formula  space group  system  method  result
TaWMoSe₆  Cm  neutral molybdenum-on-selenium antisite (MoSe) (site 3 of 6), supercell size: 27 atoms  HSE12  near-Fermi-level density of states (DOS, window half-width ≈ 0.4 eV) 0.208 states/eV per atom
Li2OsCl6  R-3  Zn substituting for Li, 1 in 8  DFT-LDA  near-Fermi-level density of states (DOS, window half-width ≈ 0.4 eV) 0.588 states/eV per atom; spin polarization around the Fermi energy -35.74 %; M_tot per cell 5.01 Bohr magnetons; highest spin moment of any atom 1.176 Bohr magnetons
HfCrAs  P31m  chromium-site iron (FeCr), on 1 of 9 sublattice sites  DFT (PBEsol)  near-Fermi-level density of states (DOS, window half-width ≈ 0.4 eV) 0.676 states/eV per atom; spin polarization around the Fermi energy 2.06 %; M_tot per cell 0.668 Bohr magnetons; highest spin moment of any atom 1.197 Bohr magnetons
PdAu₆Al  Fmmm  -  r2SCAN meta-GGA  near-Fermi-level density of states (DOS, window half-width ≈ 0.4 eV) 0.302 states/eV per atom